DFT results

- Pnma IrSi(010) on P42/mnm Ti2N(210): r2SCAN+rVV10 work per unit area to separate the interface into two free surfaces 4.11 J m⁻², shortest nearest-neighbor distance across the interface 1.93 Å, contact potential difference (CPD) 0.93 eV
- V₃Sn(100) on top of rhombohedral Al₂O₃(01-12): r2SCAN+rVV10 (remark: this method failed a lab check: work of separation) work per unit area to separate the interface into two free surfaces 2.14 J m⁻²
- Ge₂As₂Te₅(0001) on top of Y₂Ge₂O₇(100): r2SCAN+rVV10 work per unit area to separate the interface into two free surfaces 0.47 J m⁻², shortest nearest-neighbor distance across the interface 2.82 Å, interfacial dipole energy -0.48 eV
- Sr₂NBr(10-14) on top of AgAlO₂(10-10): r2SCAN+rVV10 work per unit area to separate the interface into two free surfaces 0.89 J m⁻², shortest nearest-neighbor distance across the interface 2.18 Å, interfacial dipole energy -0.61 eV
- P63mc BeO(10-10) on R-3m CsICl2(12-32): r2SCAN+rVV10 work per unit area to separate the interface into two free surfaces 0.28 J m⁻², shortest nearest-neighbor distance across the interface 2.27 Å, interfacial dipole energy 0.44 eV
- MgAu(110) on top of Y₂GeO₅(20-1): r2SCAN+rVV10 (remark: this method failed a lab check: work of separation) work per unit area to separate the interface into two free surfaces 1.15 J m⁻²
- Cmcm YGe(010) on R-3m CuAlO2(01-12): r2SCAN+rVV10 (remark: this method failed a lab check: work of separation) work per unit area to separate the interface into two free surfaces 1.14 J m⁻²
- P4/nmm BiOBr(001) on P42/mnm MgF2(110): r2SCAN+rVV10 work per unit area to separate the interface into two free surfaces 0.21 J m⁻², shortest nearest-neighbor distance across the interface 2.87 Å, interfacial dipole energy -0.19 eV
- P42/mnm SnO2(101) on C2/m Ga2O3(100): r2SCAN+rVV10 work per unit area to separate the interface into two free surfaces 1.26 J m⁻², shortest nearest-neighbor distance across the interface 1.89 Å, interfacial dipole energy 0.83 eV
- t-ZrO₂(101) on top of AlInN₂(010) [wurtzite (10-10)]: r2SCAN+rVV10 work per unit area to separate the interface into two free surfaces 1.48 J m⁻², shortest nearest-neighbor distance across the interface 2.13 Å, interfacial dipole energy 0.69 eV
- Immm Li2PdO2(001) on Fm-3m PbSe(111): r2SCAN+rVV10 work per unit area to separate the interface into two free surfaces 0.42 J m⁻², shortest nearest-neighbor distance across the interface 2.48 Å, interfacial dipole energy -0.40 eV
- Cs₂HgO₂(001) on top of Ba₄Sb₂O(001): r2SCAN+rVV10 work per unit area to separate the interface into two free surfaces 0.34 J m⁻², shortest nearest-neighbor distance across the interface 2.47 Å, interfacial dipole energy -2.16 eV
- In(101) on top of SnS₂(0001): r2SCAN+rVV10 (remark: this method failed a lab check: work of separation) work per unit area to separate the interface into two free surfaces 0.53 J m⁻²
- Ni₃S₂(10-11) on top of Cu(100): r2SCAN+rVV10 work per unit area to separate the interface into two free surfaces 2.08 J m⁻², shortest nearest-neighbor distance across the interface 2.28 Å, contact potential difference (CPD) 0.10 eV
- Li₂O(111) on top of hexagonal CuAlO₂(10-10): r2SCAN+rVV10 work per unit area to separate the interface into two free surfaces 0.46 J m⁻², shortest nearest-neighbor distance across the interface 2.02 Å, interfacial dipole energy -0.30 eV
- RuAl(110) on a ZrO2-terminated BaZrO₃(001) substrate: r2SCAN+rVV10 (remark: this method failed a lab check: a work of adhesion's change between two substrates) reversible work per unit area to separate the interface into two free surfaces 1.58 J m⁻², interfacial work of adhesion (bounded above by 2γ of the metal) 1.58 J m⁻², contact angle (CA) 115 degrees
- NiSi(011) on top of AlGaN₂(010) [wurtzite (10-10)]: r2SCAN+rVV10 (remark: this method failed a lab check: work of separation) work per unit area to separate the interface into two free surfaces 2.99 J m⁻²
- NdS(100) on top of ZrGe(110): r2SCAN+rVV10 work per unit area to separate the interface into two free surfaces 1.21 J m⁻², shortest nearest-neighbor distance across the interface 2.63 Å, contact potential difference (CPD) -1.29 eV
- rock-salt NbN(100) on top of NbPd₃(001): r2SCAN+rVV10 work per unit area to separate the interface into two free surfaces 3.10 J m⁻², shortest nearest-neighbor distance across the interface 2.07 Å, contact potential difference (CPD) -1.50 eV
- P6/mmm YSi2(10-10) on Pnma PrScO3(101): r2SCAN+rVV10 (remark: this method failed a lab check: work of separation) work per unit area to separate the interface into two free surfaces 1.78 J m⁻²
- Ru(0001) on top of Fe(111): r2SCAN+rVV10 work per unit area to separate the interface into two free surfaces 4.40 J m⁻², shortest nearest-neighbor distance across the interface 2.35 Å, contact potential difference (CPD) 1.37 eV
- Rh(111) on a diamond-type C(111) substrate: r2SCAN+rVV10 (remark: this method failed its lab check) reversible work per unit area to separate the interface into two free surfaces 2.71 J m⁻², interfacial work of adhesion (bounded above by 2γ of the metal) 2.71 J m⁻², contact angle (CA) 89 degrees [measured: Rh on C (graphite): work of adhesion 3.185 J/m² (2273 K, liquid metal, carbon-free melt, non-equilibrium contact)]
- MnPt(101) on top of Re(0001): r2SCAN+rVV10 work per unit area to separate the interface into two free surfaces 4.66 J m⁻², shortest nearest-neighbor distance across the interface 2.79 Å, contact potential difference (CPD) -0.08 eV
- MgAu(110) on top of AlN(10-10): r2SCAN+rVV10 (remark: this method failed a lab check: work of separation) work per unit area to separate the interface into two free surfaces 1.57 J m⁻²